First-principles data

Task: estimate the r2SCAN+rVV10 result for hexagonal lutetium monotelluride (LuTe) in P6₃/mmc.
Answer: E_form -1.32 eV/atom